DFT results

## N occupying the oxygen site in a-InGaZnO4, at an O site originally bonded to Ga at 1.92 Å, Zn at 2.00 Å, Ga at 2.11 Å, In at 2.25 Å, Fermi level at the conduction band minimum, against ½N2 and ½O2
DFT (r2SCAN) results
remark: a learned potential made the glass; not checked against measurements, and a related check on crystals missed; a single hole may be bound too weakly; one site in one model
energy required to form the defect in charge state 0: 4.81 eV

## O-doped wurtzite AlN with O on 12.5% of anion sites and charge-compensating vacancies on 4.17% of cation sites, Al46N42O6 periodic cell, no epitaxial constraint, relaxed lattice
DFT-PBEsol results
remark: the same calculation in r2SCAN+rVV10 missed its lab check
electronic dielectric constant in the basal plane: 4.30
ion-clamped dielectric constant parallel to c: 4.50